Calculated properties

formula, space group, system, functional, remark, result
ordered BiSbSe1.5Te1.5, Cm, "(010) slab, t_film = 4.2 Å", PBE, -, electron affinity 3.47 eV
ordered Sn0.125Ge0.75Si0.125, P3m1, "Ga_Si, 1 in every 4 substituted", revPBE, doubtful, density of states within about 0.4 eV of the Fermi level 0.099 states/eV per atom
GeSb2Te4, R3m, "neutral V_Te (next to 3 Ge), supercell size: 28 atoms, reference: pure elements", LDA, doubtful: it includes the strain energy of another functional's geometry, formation energy 2.29 eV
Ge2SiN4, Pm, "Sb_Ge (site 2 of 4), 1 in every 8 substituted", PBEsol+D3(BJ), doubtful: it includes the strain energy of another functional's geometry, substitution energy 3.95 eV
BiF5, I4/m, "Mo_Bi, 1 in every 4 substituted", PBE, -, net spin moment of the cell 0.926 μB; largest spin moment on one atom 0.304 μB
FeNi2ZnAl2, Pm, -, PBE, -, mean distance from Zn to its 14 nearest neighbours 2.671 Å
Mn4S5O3, Pm, -, PBEsol, not the ground state, density of states within about 0.4 eV of the Fermi level 0.382 states/eV per atom; spin polarisation near the Fermi level -0.82 %; largest spin moment on one atom 2.873 μB; energy of mixing from MnO2 and MnS2 in the Pnma structure 96.44 meV/atom
KLiTe, P4/nmm, "neutral V_Te, 24-atom simulation cell, -1% equibiaxial strain parallel to (001)", PBE, -, calculated widest gap near the Fermi level 1.284 eV; calculated gap between filled and empty levels 0.730 eV
Ti6CN5, C2/m, "(010) slab, t_film = 4.5 Å", r2SCAN, -, work function 3.08 eV
In2SiS, R3m, "(11-20) slab, t_film = 6.4 Å", LDA, -, electron affinity 4.83 eV
ordered Cd0.4Zn0.6Se0.4Te0.6, R3m, "(11-20) slab, t_film = 8.7 Å", PBE, -, electron affinity 3.97 eV
ordered Cd0.5Mg0.5AlGaO4, Imm2, -, LDA, -, volume 10.3 Å³ per atom